Calculations on atomic Sc adsorbed on Al/Sc-terminated Al3Sc(111) precovered with 13.8 Al per nm² (A = 1.16 nm²) with rev-vdW-DF2 yield a shortest Sc–Al bond length between adsorbate and surface of 2.71 Å.